Computed values

AgBa2CuF2Te2 (P-4m2, #115), at 3 GPa by PBEsol (remark: doubtful) -> mean electronic relative permittivity 6.983, long-wavelength refractive index (mean over directions) 2.643
ScZnRhO4 (Imma) by r2SCAN+D3(BJ) (remark: doubtful) -> mean electronic relative permittivity 5.403, long-wavelength refractive index (mean over directions) 2.325
Zn2SiO4 (Fd-3m) by PBEsol -> mean electronic relative permittivity 4.021, long-wavelength refractive index (mean over directions) 2.005, birefringence (extraordinary less ordinary index) 0.000; vs experiment: Zn2SiO4 (willemite): refractive index 1.691 (natural mineral); Zn2SiO4 (β): size of the birefringence 0.009 (at 589 nm)
Al3As3In2P2 (R3m, #160), +1% biaxial strain in the (0001) plane by EV93 -> mean electronic relative permittivity 8.948, long-wavelength refractive index (mean over directions) 2.991
Br2Cl2GeNa2 (Cmmm, #65), +3% uniaxial strain along [010] by AM05 (remark: doubtful) -> mean electronic relative permittivity 3.457, long-wavelength refractive index (mean over directions) 1.859
SnHfSi2O7 (C2) by r2SCAN -> mean electronic relative permittivity 3.822, long-wavelength refractive index (mean over directions) 1.955
Fr2I6InSc (Fm-3m, #225) by r2SCAN+D3(BJ)-ATM -> mean electronic relative permittivity 4.542, long-wavelength refractive index (mean over directions) 2.131, birefringence (extraordinary less ordinary index) 0.000
GaHPRb (P63mc, #186) by r2SCAN+D3(BJ) -> mean electronic relative permittivity 5.805, long-wavelength refractive index (mean over directions) 2.409, birefringence (extraordinary less ordinary index) -0.488
AuC2Rb (P42/mmc, #131) by PBEsol -> mean electronic relative permittivity 4.076, long-wavelength refractive index (mean over directions) 2.019, birefringence (extraordinary less ordinary index) -0.450
Al2SeSi (I-42d, #122) by r2SCAN -> mean electronic relative permittivity 8.938, long-wavelength refractive index (mean over directions) 2.990
BrClFr2K2O (I4mm, #107) by PBEsol (remark: doubtful) -> mean electronic relative permittivity 3.131, long-wavelength refractive index (mean over directions) 1.769
ordered Ba0.5Sr0.5O2 (Pmmn, #59), 2 + 2 superlattice by PBEsol -> mean electronic relative permittivity 3.390, long-wavelength refractive index (mean over directions) 1.841
Al2As4Sr3 (C2/c, #15) by PBEsol (remark: doubtful) -> mean electronic relative permittivity 9.605, long-wavelength refractive index (mean over directions) 3.099
At2CsKSe6 (R3, #146) by PBEsol (remark: doubtful) -> mean electronic relative permittivity 6.125, long-wavelength refractive index (mean over directions) 2.475
Sc2Se3 (P21/m, #11) by r2SCAN+D3(BJ)-ATM -> mean electronic relative permittivity 7.911, long-wavelength refractive index (mean over directions) 2.813
AsMg2P2SbSi2 (P1, #1) by PBEsol (remark: doubtful) -> mean electronic relative permittivity 10.66, long-wavelength refractive index (mean over directions) 3.265